Simulation summary

compound  space group  case  functional  result
ZrPd₅In₄  #123  (110) face, film 4.7 angstroms in thickness  PBEsol  density of electronic states g(E) within roughly 0.2 eV on either side of the Fermi level 0.525 states/eV per atom
Mg₆AgAl  #139  (100) face, film 11.2 angstroms in thickness  PBEsol  density of electronic states g(E) within roughly 0.2 eV on either side of the Fermi level 0.429 states/eV per atom
Mg₄Zn₃O₇  #146  neutral oxygen monovacancy (V_{O}) (site 2 of 3), simulation box of 28 atoms  r2SCAN  mean radial shift ⟨Δr⟩ of the defect's first neighbours (negative if inward) -0.075 Å; largest atomic shift in the host crystal 0.245 Å
CaMgSi2P4  I-4  (100) surface, 15.8 Å film  LDA  ionization potential 5.48 eV